Compound  Case  Method  Remark  Result
Se-for-Si substitution at the graded interface of SiO2 with (110)-oriented Si  1.59×10¹⁴ cm⁻²  hybrid DFT (HSE06)  another sort of site lies lower; energies inside the oxide are probably several eV too high; a lone dopant may differ; an idealized interface; this method failed its lab check  energy change on moving the impurity from the main interface site to a substitutional site in the silicon interior 1.31 eV; energy on the substitutional site in the first atomic layer of Si relative to the main interface site 0.00 eV; ΔE_site (O-substitutional, at interface, main interface site = 0) -1.67 eV; E(Si site, bulk SiO2) − E(main interface site) 7.98 eV
β-Al0.75In0.5Ga0.75O3/β-Al0.25Ga1.75O3 on β-Ga2O3(−201)  -  a dielectric-dependent hybrid + spin-orbit coupling  -  CBO (β-Al0.25Ga1.75O3 relative to β-Al0.75In0.5Ga0.75O3) -0.044 eV; computed bandgap of β-Al0.75In0.5Ga0.75O3 4.969 eV; computed bandgap of β-Al0.25Ga1.75O3 5.247 eV
cubic AlAs(110)/rhombohedral AlF3(10-14) stack  -  r2SCAN+rVV10 with HSE06 band edges  -  VBO (AlAs relative to AlF3) 6.95 eV; CBO (AlAs relative to AlF3) -1.82 eV
Cmcm CrB(111) on P-1 Mg2V2O7(001)  -  r2SCAN+rVV10  this method failed a lab check: work of separation  work of separation (WoS) 0.78 J/m^2
orthorhombic Cr3C2(001) grown on hexagonal Be(0001)  -  r2SCAN+rVV10  -  work of separation (WoS) 4.19 J/m^2; shortest interatomic distance across the interface 1.97 angstrom; work function of Cr3C2 minus that of Be -0.68 eV
Nb3In/4H-SiC(000-1)  -  DFT (r2SCAN)  -  interface energy per unit area 1.18 J/m^2
cubic ScB12(110) grown on rhombohedral ZnPtF6(01-12)  -  r2SCAN+rVV10  -  shortest interatomic distance across the interface 1.31 angstrom; interface dipole Δ -2.36 eV
TiB/Si(111)  -  r2SCAN with HSE06 band edges  this method failed its lab check  n-type Schottky barrier 0.38 eV; p-type Schottky barrier 0.73 eV